DFT results

3C-SiC, Cr_{Si} defect, charge-neutral, N↑ − N↓ = 2 | HSE06 (partly with r2SCAN force constants) + T-matrix and Boltzmann transport (remark: the same calculation in r2SCAN missed its lab check; leaves out scattering by the defect's spin or reorientation; may not be converged in the phonon mesh; from a small supercell, whose images affect the defect strongly) | phononic thermal conductivity at 300 K with 1 × 10¹⁷ defects per cubic centimeter: 540 W m-1 K-1 | lattice thermal conductivity (LTC) with 1 × 10^18 defects/cm^3 at T = 300 K: 530 W m-1 K-1 | lattice thermal conductivity at 300 K for a defect concentration of 1 × 10¹⁹ cm⁻³: 465 W m-1 K-1 | lattice thermal conductivity (LTC) with 1 × 10^20 defects/cm^3 at T = 300 K: 297 W m-1 K-1 | lattice part of the thermal conductivity at 300 K with 1 × 10²¹ defects per cm³: 142 W m-1 K-1